DFT results

tetragonal ThAlCN (space group P4/nmm) / r²SCAN+rVV10 / density: 7.83 g/cm³ / cohesive energy: 6.52 eV/atom
BaLuSnSe (space group Cmcm) / r2SCAN / volume: 31 Å³ per atom
hexagonal W2BS2 (space group P63/mmc) / r2SCAN / density: 9.24 g/cm³ / cohesive energy: 6.09 eV/atom / states at Fermi level: 0.525 per eV per atom
orthorhombic Sr2La7In3N3 (space group Cmmm), (010) facet / PBE / work function: 2.4 eV
rhombohedral Ca6MoH12 (space group R-3) / r²SCAN+rVV10 / net moment: 0.0 μB per atom
SrLaAl6 (space group Amm2), interstitial H / r2SCAN / binding energy of one added H atom: 0.37 eV / volume that one added H atom takes up: -0.6 Å³ / change of the cell's net moment with one H atom added: 0.00 μB
rhombohedral AcSBr (space group R-3m), (0001) facet / r²SCAN+rVV10 / ionization potential: 6.4 eV
Mg2Au3PaO6 (space group P63/mcm) / HSE06 / theoretical band gap: 3.0 eV
monoclinic Tl2BiCu3Se4 (space group P21/m) / r²SCAN+rVV10 / density: 7.98 g/cm³ / energy above competing phases: 50 meV/atom / cohesive energy: 3.35 eV/atom
monoclinic Tb2W2Si2C (space group C2/m) / PBEsol / density: 10.35 g/cm³ / states at Fermi level: 0.27 per eV per atom
trigonal LiMgI3 (space group P-31m) / HSE06 / theoretical band gap: 4.3 eV
SrS2 (space group I4/mcm), (100) surface / r²SCAN+rVV10 / surface energy: 0.8 J/m²
tetragonal CoRh3P2 (space group P-4m2) / r2SCAN / volume: 13 Å³ per atom
10^20.67 cm⁻³ Nb-doped MoSe2 from growth at 1100 °C and anion share 0.7 / HSE06 with charged-cell correction / acceptor level: 0.151 eV
Re2TeSe3 (space group P-1) / r²SCAN+rVV10 / net moment: 0.0 μB per atom
cubic DyMgNi4 (space group F-43m) / r2SCAN (remark: 4f moments left out) / largest atomic moment: 0.20 μB / magnetisation: 0.09 T / size of the spin polarisation at Fermi level: 37 % / lead of parallel spins over the best other order: 5 meV per magnetic atom